Computed values

* Ba₅Ge₂Te₂ [Cmce, no. 64]: r2SCAN+rVV10 avg. Bader charge (Ba) 1.24 e, avg. Bader charge (Ge) -1.67 e, avg. Bader charge (Te) -1.43 e